Computed values

DFT-r2SCAN run on Ta3Ru2P2 (No. 123), He_i center (remark: in a cell of 14 atoms) finished: interstitial helium binding energy = -0.84 eV, ΔV on adding one He atom = 93.1 Å³
DFT-r2SCAN run on orthorhombic CaHfO3 (No. 62), He_i center (remark: in a cell of 20 atoms) finished: interstitial helium binding energy = -1.57 eV, ΔV on adding one He atom = 5.7 Å³
DFT-r2SCAN run on orthorhombic MgSnN2, He_i center (remark: in a cell of 16 atoms) finished: interstitial helium binding energy = -1.19 eV, ΔV on adding one He atom = 3.2 Å³
DFT-r2SCAN run on Sc6C4O (No. 12), He_i center (remark: in a cell of 22 atoms) finished: interstitial helium binding energy = -0.49 eV, ΔV on adding one He atom = 2.1 Å³
DFT-r2SCAN run on Hf2AuC (No. 63), He_i center finished: interstitial helium binding energy = -2.24 eV, ΔV on adding one He atom = 5.8 Å³, change in total magnetic moment of the cell on adding one He atom = 0.00 μB
DFT-r2SCAN run on Sc6Nb3C8 (P1), interstitial He finished: interstitial helium binding energy = -0.86 eV, ΔV on adding one He atom = 3.2 Å³, change in total magnetic moment of the cell on adding one He atom = -0.91 μB
DFT-r2SCAN run on CaRh2P (No. 63), He_i center finished: interstitial helium binding energy = -1.95 eV, ΔV on adding one He atom = 4.4 Å³, change in total magnetic moment of the cell on adding one He atom = 0.00 μB
DFT-r2SCAN run on SrNi7Al8 (No. 160), He_i center (remark: in a cell of 48 atoms) finished: interstitial helium binding energy = -0.53 eV, ΔV on adding one He atom = 0.9 Å³
DFT-r2SCAN run on Si2ON2 (No. 46), He_i center finished: interstitial helium binding energy = -0.48 eV, ΔV on adding one He atom = 3.2 Å³, change in total magnetic moment of the cell on adding one He atom = 0.00 μB
DFT-r2SCAN run on Mg3Sc7N9 (No. 38), He_i center (remark: in a cell of 38 atoms) finished: interstitial helium binding energy = -0.81 eV, ΔV on adding one He atom = 1.3 Å³
DFT-r2SCAN run on Y2WO6 (No. 136), He_i center finished: interstitial helium binding energy = -0.70 eV, ΔV on adding one He atom = -16.4 Å³, change in total magnetic moment of the cell on adding one He atom = 0.00 μB
DFT-r2SCAN run on Th4Ru3 (No. 220), He_i center finished: interstitial helium binding energy = -1.99 eV, ΔV on adding one He atom = 7.3 Å³, change in total magnetic moment of the cell on adding one He atom = 0.00 μB
DFT-r2SCAN run on FeIrP6 (C2/m), interstitial He (remark: in a cell of 16 atoms) finished: interstitial helium binding energy = -0.16 eV, ΔV on adding one He atom = 0.8 Å³
DFT-r2SCAN run on MgMoO4 (No. 63), He_i center finished: interstitial helium binding energy = -0.63 eV, ΔV on adding one He atom = 9.6 Å³, change in total magnetic moment of the cell on adding one He atom = 0.00 μB
DFT-r2SCAN run on Ni8IrAl8Si2 (No. 160), He_i center finished: interstitial helium binding energy = -1.51 eV, ΔV on adding one He atom = 4.3 Å³, change in total magnetic moment of the cell on adding one He atom = 0.00 μB
DFT-r2SCAN run on Ba4PdIn2O8 (No. 139), He_i center (remark: in a cell of 30 atoms) finished: interstitial helium binding energy = -0.62 eV, ΔV on adding one He atom = 3.6 Å³